## (-111) surface of monoclinic HfO$_{2}$, originally clean, then dosed with 1.5 HF per nm², recoil ejection of F from the surface, kick along the outward normal to the F atom, which has 1 F-Hf bond to the surface and lies 0.07 Å below the highest atom, 1.31 nm² cell at 0 K
RPBE on r2SCAN geometries results
remark: not checked against measurements
frozen-atom removal energy (to take neutral F far away with every atom frozen): 6.90 eV